First-principles data

According to SOGGA, the ordered Hf0.5Ti0.5Ge2(110) surface [C2/m, no. 12] (11.8 Å thick) (remark: doubtful: it includes the strain energy of another functional's geometry) has a surface energy of 1.54 J/m².

At the DFT (r2SCAN) level, Nb4CoAs [P4/mcc] shows a density of states within about 0.4 eV of the Fermi level of 0.742 states/eV per atom.

According to DFT-PBEsol, CoVS3 [P21/m, no. 11] has a lowest optical phonon at the zone centre (negative if imaginary) of 132.8 cm⁻¹.

According to MACE-MPA-0 (machine-learned potential), V_As^× (4-fold site) in MoAs2 [Cmc21, no. 36] (As-rich environment, 36 atoms per supercell) has a formation energy of 2.10 eV.